Calculated properties

We ran TPSS on Ge2SeTe (Cm) (remark: doubtful: it includes the strain energy of another functional's geometry) and found that its energy measured from that of the R3m ordering with an unlike-pair fraction of 40% is 6.411 meV/atom.